Calculated properties

- HfVB₄ (No. 191), dilute Y solute: DFT-r2SCAN enthalpy of solution of Y -1.80 eV, enthalpy of solution of Y at saturation 0.68 eV, Y solute misfit volume ΔV 4.5 Å³
- V₄AlSiC₂ (No. 187): DFT-r2SCAN magnetic moment per atom 0.00 μB/atom
- Ba₂PdGa (No. 160), (0001) face: r2SCAN+rVV10 surface formation energy 0.26 J m-2
- HfMnFe₄ (No. 216), (210) face: DFT-r2SCAN surface formation energy 2.41 J m-2